DFT results

DFT (r2SCAN) predicts that an O atom (bonded to 2 In and 2 Ga; 3.10 Å from the defect) at an O vacancy holding one H (charge -1; as H on metal; the missing O was bonded to 3 In; nearest metals In at 1.6 Å, In at 1.9 Å, In at 2.1 Å, Zn at 3.0 Å and Zn at 3.3 Å) in InGaZnO₄ in a low-density amorphous state at 4.75 g/cm³ (remark: such values missed their lab check; a learned potential made the glass; it may ionize in a larger cell; metals trap two of the electrons, and in HSE06 such forms are almost never as stable as charge +1) has a quadrupole coupling C_Q of ¹⁷O of -2.40 MHz and a field-gradient asymmetry η of 0.76. DLPNO-CCSD(T)/CBS//B3LYP-D4 plus ωB97M-V/SMD solvation gives the reaction CH₃C(O)OOH + Ge(OH)(GeH₃)₂(SiH₃) → CH₃COOH + Ge(OH)(GeH₃)(SiH₃)(OGeH₃) in aqueous solution (in pure water, 1 M undissociated molecules, continuum solvation only) (remark: checked against only a few measurements) a Gibbs energy of reaction at 25 °C of -368.3 kJ/mol. harmonic transition-state theory on optB88-vdW//rev-vdW-DF2 predicts that the reaction MoCp2* → Mo(cyclo[CCHCHCHCH])(Cp)* + H* on Mo(111) (remark: the same calculation in rev-vdW-DF2 missed its lab check on barriers) has a log10 of the forward rate constant in s⁻¹ (200 °C) of 7.4, a log10 of the forward rate constant in s⁻¹ (300 °C) of 8.5, a log10 of the forward rate constant in s⁻¹ (400 °C) of 9.3 and a log10 of the backward rate constant in s⁻¹ (300 °C, per site at unit coverages) of 5.9. ωB97M-V//ωB97X-D3(BJ) gives the gas-phase dissociative electron attachment e⁻ + Mg(NEtMe)(OH) → Mg(OH)⁻ + NEtMe (remark: not checked against measurements) a thermochemical threshold energy at 0 K of 1.77 eV. ωB97M-V//ωB97X-D3(BJ) predicts that the unimolecular decomposition RuF(OH)⁻ → OH + RuF⁻ in vacuum (remark: not checked against measurements) has a dissociation energy at 0 K of 4.58 eV. r²SCAN+rVV10 predicts that methanol adsorbed on clean Rh(111) (molecular adsorption, coverage 1.01 nm⁻²) has a net Bader charge on the adsorbate of 0.05 e and a work function change on adsorption of -0.80 eV. r²SCAN on r²SCAN+rVV10 geometries predicts that the (10-10)-plane 180° domain wall of wz-Al₀.₇₅₀Mg₀.₁₆₇Ta₀.₀₈₃N (IDB* boundary (zigzag), random-alloy model with 216 sites, one configuration only) (remark: not checked against measurements) has a wall energy of 180 mJ/m² and a mean barrier for the wall to move one step, held flat of 329 mJ/m². transition-state theory on rev-vdW-DF2//r²SCAN+rVV10 predicts that the reaction [C4H10O3P]* + Ru(tmm)(CO)3 → [C4H10O3P]Ru(tmm)(CO)2* + CO (Ru(tmm)(CO)3 = tricarbonyl(trimethylenemethane)ruthenium) at a full inhibitor layer of butylphosphonic acid (bound by BuPO3H2 → PC4H10O3* + ½ H2; 5.4 per nm²) on clean Cu(111) (lateral cell area 1.48 nm², under 10 Pa of gas) (remark: not checked against measurements; from a constrained structure, not a true saddle; the final products' energy is unknown; with estimated vibrations) has a log10 of the net rate per site in s⁻¹, ignoring competing reactions (150 °C) of -64.7, a log10 of the net rate per site in s⁻¹, ignoring competing reactions (250 °C) of -52.5 and a log10 of the net rate per site in s⁻¹, ignoring competing reactions (350 °C) of -44.1. r²SCAN+rVV10//rev-vdW-DF2 predicts that CH₃Cl adsorbed on the Ni(111) surface (remark: the same calculation in rev-vdW-DF2 missed its lab check) has an adsorption energy (negative if bound) of -0.59 eV and a formation energy (against CH4(g), HCl(g) and H2(g)) of 0.35 eV. DFT (r2SCAN) predicts that an O atom (bonded to 4 In; 3.70 Å from the defect) at interstitial H (charge -1; as H on metal; nearest metals In at 2.0 Å, In at 2.0 Å, Zn at 2.4 Å, Zn at 2.8 Å and In at 3.6 Å) in amorphous In-Ga-Zn oxide (In:Ga:Zn = 5:1:3) (remark: not checked against measurements; a learned potential made the glass; usually not the lowest form at this charge; without the cell's charged background, about 0.2 eV higher per unit of positive charge; with the core hole its sign may differ) has an initial-state O 1s binding-energy shift (relative to its element's mean in the defect-free film) of -0.17 eV and an initial-state O 1s binding-energy shift (relative to the same atom without the defect) of 0.15 eV. HSE06 on r²SCAN geometries gives an In atom (neighbours O at 2.10, 2.16, 2.20 and 2.32 Å; nearest metal Ga at 3.02 Å; 2.14 Å from the defect) with the most spin in its sphere at an O vacancy (charge +1; the missing O was bonded to 1 In, 1 Ga and 1 Zn; nearest metals Ga at 1.7 Å, Zn at 2.0 Å, In at 2.1 Å, In at 3.2 Å and Zn at 3.5 Å) in a-InGaZnO (In:Ga:Zn = 2:3:1) (remark: not checked against measurements; a learned potential made the glass; this method's Ga and In couplings were 30 to 70% too small in two measured radicals; the isotropic part lacks core polarization; this form is never the stable one in HSE06) an isotropic ¹¹⁵In hyperfine coupling of 5731 MHz, a principal ¹¹⁵In hyperfine value (smallest in size) of 5626 MHz, a principal ¹¹⁵In hyperfine value (middle in size) of 5628 MHz and a principal ¹¹⁵In hyperfine value (largest in size) of 5938 MHz. PBE0-D3(BJ)//ωB97X-D3(BJ) gives the gas-phase ligand exchange Rh(MeCp)(chd) + AlH3 → RhH(chd) + AlH2(MeCp) (chd: 1,3-cyclohexadiene) (remark: not checked against measurements) a reaction enthalpy at 298 K of 147.1 kJ/mol. HSE06//r²SCAN+rVV10 gives the removal of one surface atom as SiF3(g) on initially bare Si0.5Ge0.5(100), with buckled dimers (p(2×2)), after adsorbing 8.2 F per nm² (1.23 nm^2 surface supercell) (remark: not checked against measurements; a rebuilt layer, which a real surface needn't reach; an upper bound; one random arrangement of the alloy) a removal energy (at the easiest site found, with any ligands taken from the surface) of 2.79 eV. r²SCAN-D4/SMD//B3LYP-D4 gives F⁻-mediated splitting of Si(OH)F₂-OSiH₃ (SiO₂ model cluster) at its Si–O bond under aqueous conditions (1 further explicit water, etchant at 1 mol/L, associative path) (remark: this method missed its lab check; with so few waters the separated reactants lie too high, so the etchant seems too reactive) a Gibbs energy barrier at 25 °C (largest rise from the reactants or any minimum reached first) of 71.9 kJ/mol and a log10 of the Eyring rate per bond in s⁻¹ (25 °C, 1 mol/L of etchant) of 0.2. RPBE gives a single Cu adatom on two layers of pseudomorphic Ti on Ta(110) (remark: the same calculation in r2SCAN+rVV10 missed its lab check on metal adatoms; the added element's arrangement is assumed) an adsorption energy from the free atom (negative if bound) of -3.108 eV. r²SCAN-D4//ωB97X-D3(BJ) predicts that the gas-phase dissociative electron attachment e⁻ + AlH2(SMe) → AlH(SMe) + H⁻ (remark: not checked against measurements) has a thermochemical threshold energy at 0 K of 2.71 eV. B2GP-PLYP-D3(BJ)//ωB97X-D3(BJ) predicts that the gas-phase ion-pair formation e⁻ + Nb(NtBu)Br3 → NbBr3⁻ + NtBu⁺ (rearranged) + e⁻ (remark: not checked against measurements; the double hybrid and the other functionals disagree) has a thermochemical threshold energy at 0 K of 10.00 eV. detailed balance with unit sticking on r²SCAN+rVV10//rev-vdW-DF2 gives AlCl₂I/γ-TiAl(110) (Al-terminated) (remark: the same calculation in rev-vdW-DF2 missed its lab check on binding energies; some starts fell apart, so it may be short-lived; the slab's lower magnetic state isn't used) a log10 of the desorption rate constant in s⁻¹ (200 °C) of -5.7, a log10 of the desorption rate constant in s⁻¹ (300 °C) of -1.7 and a log10 of the desorption rate constant in s⁻¹ (400 °C) of 1.0. r²SCAN+rVV10 on rescaled r²SCAN geometries predicts that one nitrogen atom captured by a single vacancy in cubic palladium (Fm-3m) (remark: not checked against measurements; run without spin, though r2SCAN would give the crystal moments) has a log10 of the vacancies per host atom needed to trap half of the N (100 °C) of -5.2, a log10 of the vacancies per host atom needed to trap half of the N (400 °C) of -3.1 and a log10 of the vacancies per host atom needed to trap half of the N (800 °C) of -2.1. transition-state theory on ωB97M-V//PBE0-D3(BJ) with Lindemann falloff predicts that the gas-phase reaction Zr(CH3)2Cp2 → Zr(CH2)Cp2 + CH4 (remark: this method missed its lab check on main-group rates) has a log10 of the rate constant in s⁻¹ (300 °C, in 100 Pa of N2) of -3.5. hybrid DFT (HSE06) predicts that an In atom (bonded to 5 O at 2.04 to 2.26 Å; 1.4 Å into the amorphous InGaZnO4 from the interface) in a stack of a-HfO₂/a-InGaZnO₄ stack (remark: one small model of the interface) has an intrinsic-atomic-orbital (IAO) charge of In (ground state) of 1.16 e. DFT (r2SCAN) predicts that a Sn-on-Ca substitution (SnCa) in cubic calcium fluoride (Fm-3m) has a distance from the Sn atom to its nearest neighbour, F (charge -4) of 2.42 Å and a displacement of the Sn atom from the lattice site (charge -4) of 0.85 Å. r²SCAN with HSE06 band edges gives a Cr interstitial defect (Crᵢ) in beta-gallium oxide (best-case growth conditions for incorporation, μ_Cr = -1.09 eV with the elemental standard state as zero) (remark: a lower state may be missing; an unsure finite-size correction; not checked against measurements) a formation energy with Fermi level at valence band top (charge +6) of -6.41 eV, a formation energy with Fermi level at valence band top (charge +5) of -6.48 eV, a formation energy with Fermi level at valence band top (charge +4) of -7.13 eV, a formation energy with Fermi level at valence band top (charge +3) of -5.92 eV and a formation energy with Fermi level in mid gap of 0.37 eV. HSE06 band edges on the r²SCAN+rVV10 line-up predicts that a metal-ferroelectric-metal stack of (001)-oriented Pca2_1 Hf₀.₅Zr₀.₅O₂ and Mo(001) electrodes at zero bias (8 cation layers, ordered cation arrangement, mismatch taken up by straining the bcc Mo, abrupt interfaces, no domain walls, P = 0 taken at cubic fluorite) (remark: this method missed its lab check; the electrode is strained by up to 5.6%) has an electron barrier (interface that the polarization points away from) of 1.91 eV, an electron barrier (interface that the polarization points toward) of 2.18 eV, a hole barrier (interface that the polarization points away from) of 3.85 eV and a hole barrier (interface that the polarization points toward) of 3.58 eV. PBE0-D3(BJ)//ωB97X-D3(BJ) gives the gas-phase dissociation Hf(MeCp)Me → HfMe + MeCp (remark: not checked against measurements) a bond dissociation energy at 0 K of 4.31 eV. HSE06-D3(BJ)//r²SCAN+rVV10 with a CCSD(T) cluster correction predicts that the etch step (*O)2SiF2 + Cl2(g) → (*O)SiClF2 + *OCl (Cl2 breaking the Si-O back bond; once the site has reacted with 1 HF) on amorphous SiO₂ with 1.4 × 10¹⁴ free OH groups/cm² (Si site with initial bond lengths Si-F 1.58, 1.58 Å and Si-O 1.59, 1.60 Å, breaking the 1.59 Å bond, 1.45 nm² cell) (remark: not checked against measurements; one patch of a glass that a learned potential made; one site of one small amorphous model; the surface is metastable, as it has a lower form) has an adsorption energy before reaction (negative if bound) of -0.39 eV and a reaction energy (from the separated reactants to the product) of 1.30 eV. DFT (r2SCAN) predicts that ZrO₂ in the polar orthorhombic Pca2_1 structure with Y replacing 6.25% and Ti replacing 3.12% of the cations, charge-balanced by vacancies on 1.56% of the O sites (0 GPa, one Zr₂₉Y₂TiO₆₃ quasirandom supercell, spatially uniform +P to −P switching, cross-plane oxygen motion through Pbcm) (remark: the same calculation in r2SCAN+rVV10 missed its lab check; real films switch at far lower fields) has an intrinsic coercive field from the path's steepest slope (forward) of 14.1 MV/cm and an intrinsic coercive field from the path's steepest slope (backward) of 15.1 MV/cm. PBEsol ΔSCF on r²SCAN+rVV10 geometries gives a C atom (in CH3; bonded to 3 H, and to Al and 2 Ru of the surface; one of 2 alike) of reacted InMe3 (split into CH3In (on Al and Ru) and 2 × CH3 (on Al and Ru)) on bare (110) face of RuAl (surface coverage 1.00 nm⁻²) (remark: its lab check passed, but had no case like this; other products may be lower) a core-level C 1s binding energy (from the Fermi level, calibrated to one measured line) of 284.33 eV. B2GP-PLYP-D3(BJ)//ωB97X-D3(BJ) predicts that the gas-phase dissociative electron attachment e⁻ + SiF3(hfac) → SiF2(hfac) + F⁻ (hfac: hexafluoroacetylacetonato) (remark: not checked against measurements) has a thermochemical threshold energy at 0 K of 1.14 eV. r²SCAN+rVV10 gives a top Ti atom (originally bonded to 5 O) carrying 3 CH3COO (the surface has 3 H on its O atoms) on (110)-oriented rutile TiO₂ with a bare surface (1.15 nm^2 surface supercell) (remark: a state may be metastable; sensitive to the slab's thickness) a Bader charge of the Ti atom of 2.36 e, a total Bader charge of the ligands of -1.90 e, an outward displacement of the Ti atom of 1.82 Å, a length of the Ti atom's shortest bond to the surface of 1.87 Å and a number of the Ti atom's remaining bonds to the surface of 3. ωB97M-V//ωB97X-D3(BJ) gives the gas-phase dissociative electron attachment e⁻ + GeF(OH)2 → Ge(OH)2 + F⁻ (remark: not checked against measurements) a thermochemical threshold energy at 0 K of -0.30 eV. B2GP-PLYP-D3(BJ)//ωB97X-D3(BJ) gives the F-loss channel forming SiI₂⁻ in DEA to gaseous SiFI₂ (remark: not checked against measurements) a thermochemical threshold energy at 0 K of 2.96 eV.